{"compound": "Pd2Si–In2AsP(001) interface", "method": "r2SCAN meta-GGA", "interface energy [J/m²]": 0.751}
{"compound": "C49-TiSi2–Si(110) interface, with Pd segregated at the interface", "method": "r2SCAN meta-GGA", "interface energy [J/m²]": 0.921}
{"compound": "Zn–InAlP2(110) interface", "method": "r2SCAN meta-GGA", "interface energy [J/m²]": 0.593}
{"compound": "Be–CdTe(110) interface", "method": "r2SCAN meta-GGA", "interface energy [J/m²]": 1.77}
{"compound": "NiSi–BP(001) interface", "method": "r2SCAN meta-GGA", "interface energy [J/m²]": 1.29}
{"compound": "Mo–BAs(110) interface", "method": "r2SCAN meta-GGA", "interface energy [J/m²]": 1.84}
{"compound": "SrSi–Si(111) interface", "method": "r2SCAN meta-GGA", "interface energy [J/m²]": 0.494}
{"compound": "Be–AlGaAs2(001) interface", "method": "r2SCAN meta-GGA", "interface energy [J/m²]": 1.61}
{"compound": "TaC–AlSb(110) interface", "method": "r2SCAN meta-GGA", "interface energy [J/m²]": 1.53}
{"compound": "Rh–ZnS(110) interface", "method": "r2SCAN meta-GGA", "interface energy [J/m²]": 1.31}
{"compound": "PtGa2–CdTe(001) interface", "method": "r2SCAN meta-GGA", "interface energy [J/m²]": 1.44}
{"compound": "Cd–Ge(001) interface", "method": "r2SCAN meta-GGA", "interface energy [J/m²]": 0.640}